Calculated properties

With DFT (PBEsol), we obtain for Bi replacing Mg (site 2 of 2) in ordered Mg$_{0.4}$Zn$_{0.6}$S$_{0.2}$Se$_{0.8}$ [R3m] (1 in 8) (remark: doubtful: the moment doesn't fit the electron count, so bands are partly filled on this k-mesh) a cell spin magnetic moment of 0.779 Bohr magnetons and a highest spin magnetic moment among all atomic sites of 0.195 Bohr magnetons.
Calculations on Ag$_{2}$RhI$_{6}$ [R-3] with HSE06+D3(BJ) (remark: doubtful: it includes the strain energy of another functional's geometry) yield a ΔE$_{f}$ of -0.6 eV/atom.
Calculations on a two-dimensional (2D) nanosheet of MgPbBr$_{4}$ [P2/m] (1 layer) with HSE06+D3 yield a calculated minimum direct band gap of 4.637 eV and a directional harmonic mean hole mass ⟨1/m$_{h}$*⟩⁻¹ of 0.809 m0.
Calculations on the (11-20) surface plane of Pt$_{2}$Pd$_{7}$ [P-31m] (4.8 Å film) with DFT (r2SCAN) yield an electron work function of 5.3 eV.
Calculations on the (110) surface plane of Y$_{3}$AuZn$_{2}$ [P4/mmm] (10.0 Å film) with r2SCAN-L yield an electron work function of 3.5 eV.
Calculations on Rb$_{2}$HgGeSe$_{4}$ [I-4] with hybrid DFT (HSE06) yield a ΔE$_{f}$ of -0.8 eV/atom.
With DFT (LDA), we obtain for the (110) surface plane of VCr$_{3}$ [Cmcm] (9.3 Å film) a density of states N(E) averaged over approximately E$_{F}$ ± 0.2 eV of 0.840 states/eV per atom.
Calculations on Ca$_{3}$Pt$_{2}$In$_{3}$ [P-62m] with hybrid DFT (HSE06) (remark: doubtful: it includes the strain energy of another functional's geometry) yield a ΔE$_{f}$ of -0.7 eV/atom.
Calculations on the (001) surface of TlNiO3 [Pnma] (7.8 Å film) with DFT (r2SCAN) yield a magnetization M of 0.2 μB per atom.
With DFT (r2SCAN), we obtain for Bi replacing Ti (7-fold site) in Ti$_{5}$Se$_{4}$ [I4/m] (10% Bi) a c lattice constant of 3.594 angstrom, an average of the 7 shortest interatomic distances from the doping site of 2.906 angstrom and a volumetric strain based on volume per atom of 6.633 %.
Calculations on Mg$_{4}$Ag$_{6}$InHg [P2/m] with DFT (r2SCAN) yield a density of states N(E) averaged over approximately E$_{F}$ ± 0.4 eV of 0.234 states/eV per atom.
Calculations on the (10-11) surface plane of Ti$_{7}$Cr$_{6}$ [R-3m] (8.2 Å film) with DFT (r2SCAN) yield an avg. NN distance r$_{NN}$ of 2.434 angstrom, a slab thickness between the outermost nuclei of 7.535 angstrom and a shortest interatomic contact of 1.948 angstrom.
Calculations on Pb replacing Al (site 4 of 4) in Ta$_{2}$NbAl$_{9}$ [I4/mmm] (1 in 36) with hybrid DFT (HSE06) yield a density of states N(E) averaged over approximately E$_{F}$ ± 0.4 eV of 0.110 states/eV per atom.
With DFT (r2SCAN), we obtain for ZrTa$_{2}$ [P6$_{3}$/mmc] a density of states N(E) averaged over approximately E$_{F}$ ± 0.4 eV of 1.418 states/eV per atom.
Calculations on Zr$_{2}$Ti$_{2}$VN$_{5}$ [R-3m] with SG4 yield a density of states N(E) averaged over approximately E$_{F}$ ± 0.4 eV of 0.497 states/eV per atom.
Calculations on Mn$_{7}$VB$_{8}$ [P-1] (middle pair) with DFT (PBEsol) yield a density of states N(E) averaged over approximately E$_{F}$ ± 0.4 eV of 0.748 states/eV per atom, a spin polarisation of the electronic states near the Fermi level of 26.40 %, a cell spin magnetic moment of 17.43 Bohr magnetons, a highest spin magnetic moment among all atomic sites of 1.388 Bohr magnetons and a pair interaction energy (negative = attractive) of 0.076 eV.
With SOGGA11, we obtain for TiTaSi [P31m] a density of states N(E) averaged over approximately E$_{F}$ ± 0.4 eV of 0.800 states/eV per atom.
Calculations on Y2PdIn8 [P2/m] with DFT (r2SCAN) yield a unit-cell parameter a of 6.613 angstrom, a length of lattice vector b of 12.04 angstrom and a c lattice constant of 10.38 angstrom.
Calculations on the (110) surface plane of MnPt$_{3}$Cu [Cmcm] (7.6 Å film) with DFT (PBEsol) (remark: not the ground state) yield an electron work function of 5.1 eV.
Calculations on Pt replacing Zr in zircon (ZrSiO$_{4}$) (1 in 6) with DFT (r2SCAN) yield a unit-cell parameter a of 6.588 angstrom, a c lattice constant of 6.032 angstrom, an average of the 8 shortest interatomic distances from the doping site of 2.267 angstrom and a volumetric strain based on volume per atom of -0.371 %.
With DFT (PBEsol), we obtain for the (010) surface plane of Cs$_{2}$BeO$_{2}$ [C2/m] (11.7 Å film) an IP of 3.1 eV.
Calculations on SbSe$_{2}$ [C2/m] with HSE12 yield a calculated minimum direct band gap of 1.621 eV.
Calculations on the (100) surface plane of Ba$_{3}$Ge$_{4}$ [Immm] (10.6 Å film) with hybrid DFT (HSE06) yield a density of states N(E) averaged over approximately E$_{F}$ ± 0.2 eV of 0.294 states/eV per atom.
With DFT (PBEsol), we obtain for a thin (110)-oriented layer of Tl$_{5}$BiTe$_{4}$ (about 9 Å thick (on the ordered crystal's own axes), with Ag for the outermost Tl) a calculated band gap of 0.9 eV.
Calculations on F replacing H (1-fold site) in Ca$_{4}$Rh$_{3}$H$_{12}$ [Im-3m] (1 in 24) with DFT (PBEsol) (remark: doubtful) yield a density of states N(E) averaged over approximately E$_{F}$ ± 0.4 eV of 0.144 states/eV per atom.
Calculations on KCoCl$_{3}$ [P6$_{3}$/mmc] with DFT (r2SCAN) yield a volume of 24 Å^3/atom.
With r2SCAN+D3(BJ), we obtain for a neutral missing Ti atom in a sheet of HfTi$_{2}$Te$_{6}$ (36-atom cell) an electron work function of 5.4 eV.
Calculations on the (100) surface of Zr5Ru [C2/m] (10.2 Å film) with DFT (r2SCAN) yield an electron work function of 3.4 eV.
With DFT (PBEsol), we obtain for ScTi$_{5}$Co$_{6}$ [Immm] a bulk modulus B$_{0}$ of 167 GPa.
Calculations on a two-dimensional (2D) nanosheet of Sn$_{3}$S$_{2}$Se$_{4}$ [C2/m] (1 layer) with r2SCAN+D3(BJ) yield a cleavage energy E$_{cl}$ of 0.3 J m⁻².
Calculations on the (100) surface plane of YNiZn$_{3}$ [P2$_{1}$/m] (12.1 Å film) with r2SCAN-L yield an electron work function of 3.4 eV.
Calculations on the (100) surface plane of CaFeSn$_{3}$ [I4mm] (4.7 Å film) with DFT (r2SCAN) yield a density of states N(E) averaged over approximately E$_{F}$ ± 0.2 eV of 0.625 states/eV per atom, a spin polarisation of the electronic states near the Fermi level of 3.35 % and a highest spin magnetic moment among all atomic sites of 2.712 Bohr magnetons.